Task: estimate the the study of doping limits (r2SCAN+rVV10, against HSE06's band edges) result for K₂MgSnTe₄ (#121).
Answer: n-type doping limit below the CBM -0.21 eV, p-type dopability limit above the valence band edge 0.24 eV and higher of the two doping limits, each measured into the gap from its band edge 0.24 eV

Task: estimate the r2SCAN result for the ThRhSi₃(112) surface (#107).
Answer: surface formation energy 1.36 J/m²

Task: estimate the HSE06 result for Cd₂UO₅ (#15).
Answer: calculated smallest direct gap 3.91 eV and calculated band gap with SOC 3.62 eV

Q: What does r2SCAN give for Y₃AgN (#221)?
A: The shear modulus is 47 GPa and the elastic modulus (E) is 119 GPa.

Q: What does r2SCAN give for the (110) surface of La5CuAg4 (P4/mmm)?
A: The surface formation energy is 0.86 J/m².

Task: estimate the DD-r2SCANH with spin-orbit coupling result for RbYP₂O₇ (#14).
Answer: DD-r²SCANH direct–fundamental gap difference Eg,dir − Eg 0.06 eV

Q: What does r2SCAN give for Fe2VGa (Fm-3m)?
A: The V/N is 12.2 A^3/atom.

Task: estimate the r2SCAN+rVV10 result for AgSbBr₄ (#15).
Answer: density ρ 5.02 g/cm^3, energy relative to competing phases 15 meV atom⁻¹ and cohesive energy Ec 2.53 eV/atom

Task: estimate the HSE06 result for MgAl2Te4 (I-4).
Answer: calculated smallest direct gap 3.04 eV and calculated band gap with SOC 2.72 eV

Task: estimate the r2SCAN result for La₂Cu₂Al (#71).
Answer: net spin moment 0.00 μB/atom

Q: What does r2SCAN give for Li₂W₂O₇ (#2)?
A: The K0 is 64 GPa.

Q: What does r2SCAN+rVV10 give for BN₄S₄F₃ (#14)?
A: The K0 is 14 GPa.

Task: estimate the r2SCAN+rVV10 result for IrMo₇Se₁₆ (#1).
Answer: maximum magnetic moment on an individual atom 0.44 μB, saturation magnetization 0.00 T and min(E_non-FM) − EFM -6 meV per magnetic atom

Q: What does BEEF-vdW, on RPBE's structures give for the (001) surface of Li4Pd3 (I4/mmm)?
A: The E_ads(H) from BEEF-vdW is -0.30 eV, the E_ads(S) from BEEF-vdW is -2.10 eV and the BEEF-vdW adsorption energy difference (H minus S) is 1.80 eV.

Task: estimate the r2SCAN+rVV10 with independent particles and HSE06's gap, at 589 nm result for ordered In₁.₅Al₀.₅O₃ (#148) (gap: HSE06, wavelength: 589, thickness: 500).
Answer: refractive index at 589 nm (for photon energies below the direct gap) 1.97 and birefringence at 589 nm (if below the direct band gap) 0.015

Q: What does r2SCAN+rVV10 give for SrAlSiH (#156)?
A: The formation energy per atom is -0.54 eV/atom.